Calculated properties

Formula, Space group, System, Functional, Remark, "Surface binding energy per adsorbed O atom with respect to ½ O2 (negative if favourable, not ZPE-corrected) [eV]"
TaP, I41md, "free-standing 1.14 nm thick (001) film, 8 atomic layers, unlike faces with the top one Ta-terminated, with 9 O atoms/nm² adsorbed in an ordered layer on the top face", RPBE on rescaled r²SCAN geometries, not checked against measurements, -4.23
tetragonal copper dialuminide, "I4/mcm, no. 140", "free-standing 0.8 nm thick (100) film, 8 atomic layers, Al termination on both faces, as-cut d_12 = 1.09 Å to the subsurface Al layer, ordered O overlayer on the top face, coverage 3.5 atoms nm⁻²", r2SCAN, not checked against measurements; partly reconstructed from the ideal cut, -4.39